Relaxed structures from a DFT study of an O vacancy near the interface of HfO2/SiO2 on Si0.5Ge0.5(001) strained to Si

They can include metastable forms and reference structures, such as a clean host or a free molecule. Learned potentials proposed many of the starting structures, and made any amorphous part.

A reaction's end (Ge40H6Hf33O130Si82), relaxed in HSE06:
291
Lattice="10.8885 0 0 0 10.8885 0 1.0953 -0.3708 38.3968" pbc="T T T"
O 2.816 2.781 0.027
O 8.276 8.161 0.067
Si 9.435 9.293 0.141
Si 4.008 3.885 0.164
Si 1.941 7.077 0.247
Si 3.989 9.465 0.186
Si 1.577 1.76 0.286
Si 7.188 6.994 0.344
Si 7.459 1.834 0.437
Si 9.081 3.642 0.426
Si 0.173 8.133 1.425
Si 2.813 0.118 1.476
Si 5.619 2.782 1.532
Ge 5.559 8.261 1.486
Si 8.459 0.075 1.56
Si 3.009 5.523 1.569
Ge 10.926 2.833 1.657
Si 8.284 5.44 1.665
Si 4.221 1.416 2.879
Ge 1.512 4.243 2.942
Si 9.729 6.825 2.907
Ge 1.507 9.553 2.853
Ge 6.968 9.642 2.893
Ge 6.895 4.13 3.04
Ge 4.292 6.888 3.006
Ge 9.721 1.36 3.091
Si 2.875 2.787 4.249
Si 8.339 8.212 4.229
Si 5.547 0.065 4.297
Si 2.888 8.271 4.316
Ge 0.232 -0.009 4.417
Si 8.323 2.78 4.383
Si 0.133 5.535 4.369
Ge 5.607 5.533 4.465
Ge 6.932 1.404 5.704
Ge 4.14 4.138 5.735
Si 9.683 4.152 5.74
Ge 1.527 6.9 5.705
Ge 9.618 9.549 5.716
Si 4.232 9.608 5.722
Ge 1.58 1.468 5.753
Ge 7.037 6.938 5.774
Si 2.919 0.083 7.13
Si 8.311 0.075 7.097
Ge 5.563 2.786 7.111
Si 11.022 2.794 7.121
Si 8.363 5.515 7.134
Si 2.858 5.555 7.121
Ge 11.011 8.218 7.134
Si 5.577 8.26 7.122
Si 9.649 1.427 8.471
Ge 1.518 4.177 8.502
Ge 6.939 4.185 8.498
Si 4.227 6.878 8.486
Ge 1.497 9.635 8.495
Ge 6.977 9.61 8.511
Ge 4.222 1.448 8.575
Ge 9.665 6.865 8.589
Si 8.295 2.778 9.838
Si 2.873 8.242 9.831
Si 10.96 0.072 9.864
Si 2.905 2.888 9.928
Si 5.535 5.513 9.889
Si 8.312 8.267 9.945
Ge 5.64 0.098 9.965
Ge 11.063 5.507 9.993
Ge 1.486 1.462 11.154
Ge 9.581 4.118 11.284
Ge 1.588 6.938 11.339
Ge 6.911 6.861 11.265
Ge 4.189 9.586 11.256
Si 9.646 9.632 11.319
Ge 6.988 1.525 11.383
Si 4.25 4.208 11.378
Si 2.876 0.174 12.531
Ge 10.985 2.727 12.628
Si 8.3 0.081 12.736
Si 8.255 5.51 12.663
Ge 5.51 8.195 12.703
Si 11.028 8.284 12.659
Si 5.583 2.86 12.803
Si 2.952 5.604 12.775
Ge 1.463 4.205 13.938
Si 9.634 6.894 13.937
Ge 1.575 9.695 13.921
Si 4.174 1.427 14.039
Ge 6.834 9.655 14.081
Ge 9.679 1.365 14.166
Ge 6.955 4.229 14.241
Ge 4.213 6.941 14.365
Si 2.578 2.632 15.26
Si 10.786 5.354 15.265
Si 8.149 8.109 15.261
Si 0.51 0.294 15.391
Si 8.658 3.051 15.438
Si 3.23 8.886 15.404
Si 5.002 10.541 15.351
Si 5.957 5.916 15.644
O 1.511 1.518 15.796
O 9.739 4.215 15.865
O 7.135 7.015 16.015
H 8.902 8.809 16.323
H 0.592 6.023 16.382
O 3.088 3.412 16.597
H 5.378 0.077 16.729
O 8.179 2.269 16.788
O 11.167 10.383 16.796
O 2.459 8.784 16.869
O 5.426 5.436 17.103
Si 1.224 9.429 17.717
H 7.996 7.358 17.785
Si 2.701 3.381 18.168
Si 7.994 2.661 18.346
O 11.146 8.271 18.252
O 6.59 3.467 18.396
O 1.204 3.977 18.422
Si 5.473 4.623 18.491
O 10.247 5.874 18.504
O 8.446 7.793 18.515
O 2.741 1.851 18.659
O 9.36 3.432 18.78
O 3.955 4.166 18.859
Si 9.962 7.407 18.913
O 1.866 10.266 18.938
Si 10.646 4.409 19.051
O 7.743 1.389 19.284
Si 2.11 0.789 19.684
O 6.041 5.546 19.699
O 0.659 1.386 20.157
O 6.874 9.996 20.323
O 10.001 7.695 20.497
Si 7.737 0.45 20.601
O 10.782 4.538 20.643
O 9.335 0.172 20.894
O 3.062 0.63 20.966
Si 6.336 5.187 21.253
Si 10.609 1.008 21.403
Hf 6.022 8.678 21.53
O 7.851 4.771 21.673
O 4.096 8.233 21.675
O 5.244 4.091 21.763
O 7.19 1.154 21.949
O 3.186 5.786 21.967
O 6.088 6.567 22.039
Si 9.487 7.931 21.977
O 7.886 8.128 22.214
O 10.143 2.322 22.309
Hf 9.794 4.388 22.278
O 2.824 3.177 22.448
O 1.58 7.866 22.414
Si 3.84 4.411 22.491
Si 3.072 7.312 22.52
O 11.525 0.301 22.554
O 9.66 6.514 22.809
O 10.088 9.132 22.782
Hf 3.041 1.078 22.878
O 5.669 9.993 22.943
O 11.336 4.686 23.546
Hf 0.926 9.294 23.646
O 2.887 10.035 23.612
Hf 7.59 6.497 23.656
Hf 6.637 0.757 23.817
O 4.82 1.674 23.856
O 1.703 1.836 24.147
O 3.86 4.608 24.152
O 6.497 4.88 24.222
O 3.47 7.353 24.181
Hf 10.551 1.559 24.341
O 8.488 1.88 24.384
O 8.905 4.732 24.364
O 5.976 7.514 24.517
Hf 1.934 3.825 24.602
Hf 4.569 9.213 24.627
Hf 10.454 6.044 25.021
O 10.849 -0.231 25.127
O 8.715 7.347 25.146
O 11.575 7.832 25.076
O 6.378 10.106 25.256
Hf 7.542 3.511 25.41
Hf 5.102 5.85 25.362
O 3.89 0.134 25.666
O 11.064 2.995 25.674
O 6.583 1.622 25.815
O 1.405 5.467 25.795
Hf 4.558 2.071 26.052
O 2.781 2.976 26.292
O 5.609 3.916 26.33
Hf 2.194 7.258 26.445
O 3.763 8.644 26.469
O 6.735 6.196 26.726
O 3.769 5.946 26.851
O 9.855 5.981 26.938
O 8.733 9.711 26.86
Hf 8.362 7.503 27.129
Hf 6.983 10.605 27.102
Hf 10.632 10.391 27.183
O 1.577 0.714 27.303
O 8.032 3.688 27.3
O 1.365 9.078 27.309
O 10.009 1.4 27.448
Hf 3.113 10.379 27.411
Hf 1.013 2.647 27.566
O 4.731 0.974 27.801
O 6.585 8.822 27.924
Hf 6.57 4.87 28.282
O 10.036 7.882 28.402
O 7.33 1.11 28.53
O 1.97 6.827 28.459
O 10.452 3.872 28.561
O 2.3 3.734 28.709
Hf 8.944 2.46 28.768
O 4.951 3.708 28.916
Hf 3.457 5.409 28.877
O 8.095 6.115 28.908
Hf 10.029 5.815 29.094
O 5.266 6.396 29.202
O 10.679 10.285 29.249
Hf 0.868 8.457 29.387
O 2.834 9.623 29.356
Hf 5.646 1.859 29.552
O 0.962 1.826 29.747
O 7.349 3.406 29.783
Hf 5.832 8.314 29.752
O 5.477 10.456 30.014
O 3.791 1.472 30.302
O 11.108 6.874 30.499
Hf 2.405 2.924 30.583
O 9.31 1.821 30.656
O 7.44 8.166 30.736
O 2.937 5.071 30.751
Hf 3.717 10.347 30.946
Hf 10.933 0.437 30.975
O 9.582 4.601 31.099
O 4.522 8.462 31.301
O 11.762 9.309 31.285
O 5.892 2.466 31.614
Hf 7.964 3.195 31.772
O 1.982 0.792 31.976
O 1.1 3.641 32.028
Si 10.617 4.448 32.314
Si 7.749 8.358 32.307
O 3.534 3.344 32.44
O 7.111 4.888 32.436
Hf 11.182 7.806 32.522
O 2.438 7.176 32.618
O 9.197 7.783 32.588
O 9.912 0.07 32.669
O 7.505 9.904 32.681
Hf 2.545 5.149 32.821
Si 4.863 2.559 32.869
O 7.829 1.659 33.003
O 11.273 5.754 32.986
O 6.538 7.546 33.118
O 3.258 9.797 33.081
O 4.286 1.073 33.232
Si 8.435 0.205 33.294
O 4.765 5.906 33.31
Hf 4.102 7.905 33.326
Si 2.775 0.428 33.365
O 9.791 3.536 33.411
Si 6.412 5.897 33.446
O 5.458 3.283 34.201
O 11.223 8.693 34.292
O 1.946 0.743 34.671
O 2.46 5.184 34.782
O 8.265 0.028 34.915
O 7.218 5.804 34.858
Si 10.001 3.398 35.07
O 3.453 7.591 35.181
O 11.524 2.848 35.416
O 8.804 2.477 35.601
O 9.663 4.881 35.597
O 9.294 7.435 35.596
O 3.498 2.512 35.671
Si 5.121 2.776 35.724
Si 10.782 8.122 35.72
Si 1.971 1.929 35.782
Si 8.522 6.029 35.804
Si 2.467 6.438 35.792
Si 7.811 1.221 35.9
O 6.201 1.549 35.867
O 11.855 6.976 36.095
O 10.824 9.218 36.947
O 5.448 3.791 36.958
O 1.879 1.236 37.239
O 2.882 5.871 37.258
O 7.907 5.955 37.302
H 5.672 9.638 37.331
O 8.13 0.778 37.406
H 10.649 3.686 37.491
O 3.949 7.986 38.198

A reaction's end (Ge40H4Hf33O129Si82), relaxed in HSE06:
288
Lattice="10.8885 0 0 0 10.8885 0 1.0953 -0.3708 38.3968" pbc="T T T"
O 2.874 2.727 0.03
O 8.343 8.108 0.08
Si 4.053 3.844 0.176
Si 1.995 7.056 0.249
Si 9.485 9.259 0.155
Si 1.621 1.724 0.286
Si 4.063 9.436 0.256
Si 7.5 1.799 0.449
Si 7.235 6.961 0.364
Si 9.132 3.606 0.467
Si 2.86 0.088 1.522
Si 0.23 8.101 1.456
Si 8.499 0.033 1.583
Si 5.667 2.743 1.567
Si 3.048 5.482 1.582
Ge 5.629 8.22 1.556
Ge 0.097 2.788 1.692
Si 8.331 5.406 1.704
Si 4.28 1.375 2.938
Ge 1.567 9.509 2.906
Ge 1.579 4.191 2.994
Ge 4.341 6.829 3.046
Si 9.79 6.784 2.958
Ge 7.045 9.596 2.969
Ge 9.776 1.308 3.124
Ge 6.953 4.083 3.088
Si 2.945 2.744 4.329
Si 8.418 8.165 4.321
Si 5.614 0.021 4.37
Si 8.39 2.731 4.437
Si 0.2 5.485 4.43
Si 2.954 8.22 4.376
Ge 5.662 5.482 4.522
Ge 0.287 10.834 4.473
Ge 1.644 1.407 5.83
Ge 7.014 1.356 5.785
Ge 4.219 4.089 5.828
Si 9.754 4.092 5.814
Ge 1.605 6.843 5.782
Si 4.304 9.547 5.8
Ge 9.709 9.502 5.819
Ge 7.099 6.871 5.854
Si 2.989 0.018 7.218
Si 8.393 0.03 7.202
Ge 5.655 2.74 7.21
Si 11.091 2.732 7.214
Si 8.435 5.446 7.225
Si 2.939 5.508 7.225
Ge 0.226 8.164 7.24
Si 5.65 8.2 7.219
Si 9.736 1.368 8.605
Ge 1.591 4.117 8.595
Ge 7.039 4.111 8.637
Si 4.315 6.819 8.619
Ge 7.063 9.547 8.61
Ge 1.613 9.558 8.638
Ge 4.307 1.385 8.656
Ge 9.739 6.809 8.675
Si 11.043 -0.018 9.996
Si 8.388 2.705 10.017
Si 2.992 2.823 10.013
Si 5.646 5.463 10.028
Si 2.998 8.181 10.02
Ge 5.725 0.038 10.06
Ge 11.13 5.45 10.086
Si 8.4 8.205 10.058
Ge 1.597 1.379 11.247
Ge 9.664 4.102 11.444
Ge 7.022 6.824 11.43
Ge 4.37 9.527 11.45
Ge 7.078 1.388 11.545
Si 4.347 4.126 11.474
Ge 1.639 6.859 11.471
Si 9.726 9.537 11.48
Si 2.986 0.107 12.657
Ge 11.094 2.656 12.702
Si 11.088 8.183 12.849
Si 5.669 2.765 12.912
Si 3.046 5.526 12.858
Si 8.358 5.509 12.875
Si 8.373 -0.075 12.96
Ge 5.749 8.194 12.972
Ge 1.612 4.071 14.015
Ge 1.669 9.623 14.028
Si 4.306 1.31 14.183
Ge 9.78 1.31 14.235
Ge 7.007 4.161 14.344
Si 9.742 6.841 14.27
Ge 4.279 6.903 14.424
Ge 7.132 9.488 14.601
Si 2.681 2.499 15.375
Si 10.961 5.196 15.366
Si 0.571 0.211 15.473
Si 8.736 2.983 15.491
Si 3.294 8.811 15.546
Si 5.108 10.434 15.554
Si 5.914 5.805 15.728
O 1.603 1.393 15.906
O 9.874 4.079 15.951
Si 8.394 7.795 16.045
O 7.139 6.75 16.267
H 0.829 5.816 16.474
O 3.09 3.294 16.731
O 8.168 2.209 16.81
H 5.304 0.047 16.945
O 11.172 10.292 16.87
O 2.478 8.71 16.997
O 5.106 5.407 17.082
Si 1.234 9.369 17.823
O 6.464 3.535 18.221
Si 7.849 2.706 18.314
Si 2.577 3.345 18.263
O 9.985 5.877 18.254
Si 9.678 7.474 18.347
O 1.061 3.964 18.368
O 11.119 8.226 18.371
Si 5.293 4.617 18.467
O 9.217 3.447 18.806
O 2.627 1.853 18.861
Si 10.488 4.478 18.93
O 3.81 4.158 18.967
O 1.867 10.219 19.045
O 7.438 1.479 19.253
O 5.918 5.544 19.633
Si 2.016 0.738 19.84
O 8.963 7.756 19.835
O 11.417 1.279 20.214
O 6.629 10.075 20.273
O 10.708 4.739 20.497
Si 7.499 0.542 20.552
O 9.091 0.256 20.751
Si 6.372 5.172 21.141
O 2.891 0.582 21.181
Si 10.348 1.031 21.37
O 7.813 4.518 21.406
Si 9.187 7.982 21.442
Hf 5.985 8.795 21.607
O 5.275 4.144 21.777
O 6.362 6.653 21.822
O 10.374 8.913 21.836
O 7.041 1.211 21.938
O 3.255 5.758 21.985
Hf 9.716 4.474 22.118
O 10.014 2.418 22.211
O 4.14 8.234 22.187
O 9.293 6.575 22.309
O 7.858 8.562 22.296
O 2.841 3.153 22.5
Si 3.882 4.368 22.524
O 1.552 7.69 22.459
O 10.977 0.259 22.65
Si 3.015 7.187 22.683
O 5.402 10.262 22.887
Hf 3.121 1.032 23.093
Hf 0.673 9.221 23.406
O 11.275 4.814 23.453
Hf 7.588 6.648 23.616
O 2.565 9.956 23.588
Hf 6.567 0.856 23.834
O 4.88 1.942 23.886
O 1.561 1.815 24.019
O 6.475 5.028 24.137
O 3.834 4.607 24.174
O 8.856 4.883 24.24
Hf 10.419 1.541 24.267
O 8.393 1.991 24.31
O 5.884 7.623 24.345
O 3.35 7.216 24.354
Hf 4.434 9.198 24.433
Hf 1.832 3.828 24.484
Hf 10.426 6.034 25.042
O 11.457 7.83 24.959
O 8.732 7.449 25.082
O 10.63 10.612 25.05
O 6.211 10.165 25.205
Hf 7.497 3.62 25.322
Hf 5.046 5.932 25.3
O 3.7 0.335 25.366
O 10.999 3.071 25.57
O 6.569 1.688 25.836
O 1.375 5.487 25.765
Hf 4.535 2.196 26.015
O 2.706 3.004 26.198
O 5.584 4.017 26.239
Hf 2.154 7.321 26.317
O 3.707 8.778 26.332
O 6.7 6.278 26.641
O 3.756 6.037 26.819
O 8.607 9.772 26.832
O 9.785 6.004 26.916
Hf 6.821 -0.239 27.065
Hf 8.305 7.587 27.087
Hf 10.528 10.43 27.101
O 1.458 0.776 27.172
O 7.987 3.76 27.217
O 1.282 9.123 27.181
Hf 3.02 10.473 27.218
O 9.934 1.46 27.358
Hf 0.941 2.715 27.473
O 4.693 0.898 27.651
O 6.508 8.829 27.875
Hf 6.516 4.925 28.209
O 9.979 7.94 28.33
O 1.941 6.903 28.375
O 7.263 1.148 28.49
O 10.39 3.921 28.513
O 2.25 3.791 28.631
Hf 8.876 2.504 28.691
O 4.918 3.682 28.781
Hf 3.382 5.478 28.803
O 8.03 6.181 28.859
Hf 9.963 5.867 29.06
O 5.224 6.403 29.158
O 2.78 9.719 29.182
O 10.631 10.332 29.185
Hf 0.838 8.516 29.289
Hf 5.605 1.887 29.52
O 0.937 1.876 29.677
O 7.309 3.475 29.724
Hf 5.785 8.339 29.708
O 5.413 10.489 29.96
O 3.742 1.512 30.213
O 11.071 6.945 30.426
Hf 2.374 2.979 30.517
O 9.277 1.873 30.576
O 2.909 5.113 30.689
O 7.395 8.225 30.697
Hf 3.616 10.368 30.834
Hf 10.907 0.491 30.896
O 9.562 4.646 31.079
O 4.429 8.487 31.21
O 0.924 9.362 31.198
O 5.874 2.499 31.563
Hf 7.947 3.244 31.715
O 1.964 0.85 31.921
O 1.09 3.692 31.981
Si 10.608 4.495 32.29
Si 7.739 8.417 32.261
O 3.538 3.398 32.377
O 7.104 4.924 32.422
O 9.198 7.857 32.516
Hf 11.186 7.87 32.464
O 9.903 0.104 32.594
O 2.426 7.218 32.579
O 7.491 9.96 32.646
Si 4.853 2.605 32.836
Hf 2.542 5.193 32.778
O 11.268 5.816 32.929
O 7.841 1.714 32.952
O 3.238 9.846 33.012
O 6.539 7.595 33.081
Si 8.438 0.256 33.249
O 4.271 1.127 33.2
Si 2.766 0.478 33.309
O 4.766 5.961 33.271
Hf 4.087 7.96 33.278
O 9.817 3.58 33.404
Si 6.414 5.947 33.426
O 5.451 3.31 34.178
O 11.212 8.708 34.263
O 1.952 0.783 34.631
O 2.476 5.219 34.738
O 7.222 5.854 34.841
O 8.297 0.074 34.871
Si 10.026 3.43 35.062
O 3.455 7.631 35.136
O 11.546 2.873 35.423
O 8.831 2.504 35.588
O 9.672 4.908 35.595
O 9.299 7.458 35.589
O 3.519 2.527 35.668
Si 5.143 2.787 35.708
Si 10.793 8.134 35.702
O 6.234 1.568 35.833
Si 1.993 1.94 35.776
Si 8.526 6.053 35.803
Si 2.487 6.466 35.762
Si 7.845 1.245 35.886
O 11.869 6.985 36.057
O 5.477 3.774 36.966
O 10.852 9.204 36.956
O 1.921 1.229 37.23
O 2.917 5.906 37.227
O 7.925 5.962 37.308
O 8.167 0.793 37.392
H 5.764 9.614 37.411
H 10.688 3.653 37.527
O 4.035 7.952 38.237
